We ran r²SCAN+U on Ca₈Ni₁₅SiO₂₄(O₂)₈ (space group Pm, no. 6) (remark: the magnetic order is undecided) and found that its largest atomic moment is 1.62 μB, its magnetisation is 0.00 T and its lead of parallel spins over the best other order is -7 meV per magnetic atom.
When RbSbO₃ (space group R3̄, no. 148) is calculated with r²SCAN+rVV10, the shear modulus is 37 GPa and the Young's modulus is 95 GPa.
When Hg₃(BF₄)₂F₄ (space group C2/c, no. 15) is calculated with HSE06+D3, the volume is 14.8 Å³/atom.
When Al₄Sn₃Ta₃S₂₀ (space group P1, no. 1) is calculated with r2SCAN, the volume is 21.7 Å³/atom.